Calculated properties

| Formula | Symmetry | Case | Method | Calculated widest gap near the Fermi level [eV] | Calculated gap between filled and empty levels [eV] |
|---|---|---|---|---|---|
| GeSi2N4 | I-42d | neutral Si-on-Ge antisite, 28-atom cell | HSE06 | 4.709 | 4.709 |